Mo in Im-3m, step along [01-1] (that of faces tilted towards (111)) on the (211) surface, unreconstructed, one layer high by r2SCAN+rVV10 on rescaled PBEsol geometries (remark: not checked against measurements; not converged with the slab's thickness or the k-mesh; not resolved from the numerical error) => inverse-square step repulsion constant A (A/w² contribution to the step energy per length at separation w) -506 meV Å